Calculated properties

Calculations on MoRu3 (space group Cmcm) with HISS yield a calculated band gap of 0.00 eV.